Computed values

- cyclo[CH(CH3)CH2CH2CH2CH2]* → cyclo[C(CH3)CH2CH2CH2CH2]* + H* on Ir(100): harmonic transition-state theory on RPBE//rev-vdW-DF2 log10 of the site-normalized backward rate constant in s⁻¹ at unit coverages, 300 °C 6.0, log10 of the reactive uptake coefficient per gas-surface collision at T = 300 °C -14.0
- elementary step SiHCl3* → SiHCl2* + Cl* on the Co/Si-terminated CoSi(100) surface precovered by 3.2 Me-amd nm⁻², 1.56 nm² cell, Me-amd: N,N'-dimethylacetamidinate: harmonic transition-state theory on rev-vdW-DF2 (remark: this method missed its lab check on clean surfaces' barriers; the layer rearranges into a lower form than its reference; the layer has a lower arrangement that the search missed; the barrier may be too low, as DFT didn't follow the whole path) log10 of the site-normalized backward rate constant in s⁻¹ at unit coverages, 300 °C 4.9
- the reaction HCOOH* → HCOO* + H* on Mo(321) precovered with 5.4 I per nm², 1.11 nm² cell: harmonic transition-state theory on RPBE//rev-vdW-DF2 (remark: the layer rearranges into a higher form than its reference, and a lower one may exist) log10 of the site-normalized backward rate constant in s⁻¹ at unit coverages, 300 °C 0.7
- the reaction Rh(CH2CHCH2)(CO)2* + O* → Rh(CH2CHCH)(CO)2* + OH* on Rh(111): harmonic transition-state theory on r²SCAN+rVV10//rev-vdW-DF2 (remark: the same calculation in rev-vdW-DF2 missed its lab check on barriers; a ligand is bound by another atom than usual; the slab's lower magnetic state isn't used) log10 of the site-normalized backward rate constant in s⁻¹ at unit coverages, 300 °C 1.1
- reaction SiH2Cl2* → SiH2Cl* + Cl* on Ni/Si-terminated NiSi(111) with 1.9 dmap (1-dimethylamino-2-propoxide) per nm² preadsorbed, 1.54 nm² cell, dmap: 1-dimethylamino-2-propoxide: harmonic transition-state theory on optB88-vdW//rev-vdW-DF2 (remark: the same calculation in rev-vdW-DF2 missed its lab check on clean surfaces' barriers; the layer has a lower arrangement that the search missed; the barrier may be too high, as the path starts above the reactants' lowest state; only an estimate, as no saddle converged) log10 of the site-normalized backward rate constant in s⁻¹ at unit coverages, 300 °C -4.3, log₁₀ of the reaction probability per gas-surface collision at 300 °C, without blocking by the layer -5.3
- reaction Ti(N(CH3)2)3(Cp)* + H* → Ti(N(CH3)2)2(Cp)* + HN(CH3)2* on Si/Ti-terminated C54-TiSi2(131) (axes a < b < c): harmonic transition-state theory on optB88-vdW//rev-vdW-DF2 (remark: the same calculation in rev-vdW-DF2 missed its lab check on barriers; only an estimate, as no saddle converged) log10 of the site-normalized backward rate constant in s⁻¹ at unit coverages, 300 °C -14.5
- Al(iPr-amd)(C2H5)2(ads) → Al(C2H5)2(ads) + iPr-amd(ads) on NiAl(100) with Al termination, iPr-amd: N,N'-diisopropylacetamidinate: harmonic transition-state theory on RPBE//rev-vdW-DF2 log10 of the site-normalized backward rate constant in s⁻¹ at unit coverages, 300 °C -4.9, log10 of the reactive uptake coefficient per gas-surface collision at T = 300 °C -16.4
- reaction Hf(cyclo[C(CH2)CHCHCHCH])(CH3O)(MeCp)(CH3)* → Hf(CH3O)(MeCp)(CH3)* + cyclo[C(CH2)CHCHCHCH]* on Hf/N-terminated HfN(100): harmonic transition-state theory on RPBE//rev-vdW-DF2 (remark: the saddle has no imaginary mode on a rigid slab) log10 of the site-normalized backward rate constant in s⁻¹ at unit coverages, 300 °C 3.5
- reaction Al(EtCp)(CH3)2* → Al(CH3)2* + (EtCp)* on Al-terminated Ni2Al3(10-11): harmonic transition-state theory on r²SCAN+rVV10//rev-vdW-DF2 (remark: the same calculation in rev-vdW-DF2 missed its lab check on barriers) log10 of the site-normalized backward rate constant in s⁻¹ at unit coverages, 300 °C 7.7, log10 of the reactive uptake coefficient per gas-surface collision at T = 300 °C 0.0
- the reaction Si3H8* → SiH3SiH2* + SiH3* on Si-terminated tetragonal MoSi2(112) precovered with 14.5 F per nm², 1.24 nm² cell: harmonic transition-state theory on rev-vdW-DF2 (remark: this method missed its lab check on clean surfaces' barriers; the surface itself rearranges; the layer rearranges into a higher form than its reference, and a lower one may exist; an adsorbed state may be short-lived; the layer has a lower arrangement that the search missed; counts from the reactant's rearranged layer; may include a further rebuilding of the surface; no saddle, and the path may rise further) log10 of the site-normalized backward rate constant in s⁻¹ at unit coverages, 300 °C -0.2
- reaction SiH3Cl* → SiH3* + Cl* on Si-terminated PtSi(011) (axes b < a < c) precovered with 17.7 Pt per nm², slab area 1.58 × 10⁻¹⁴ cm² per cell: harmonic transition-state theory on r²SCAN+rVV10//rev-vdW-DF2 (remark: the same calculation in rev-vdW-DF2 missed its lab check on clean surfaces' barriers; a bond is so stretched that an adsorbate may be little more than its pieces; the path may rise further; only an estimate, as no saddle converged; further bonds break past the saddle) log10 of the site-normalized backward rate constant in s⁻¹ at unit coverages, 300 °C 1.2
- surface dissociation step Al(CH3)2ClF* + * → Al(CH3)2F* + Cl* on Al/Ru-terminated RuAl(110): harmonic transition-state theory on RPBE//rev-vdW-DF2 log10 of the site-normalized backward rate constant in s⁻¹ at unit coverages, 300 °C 7.7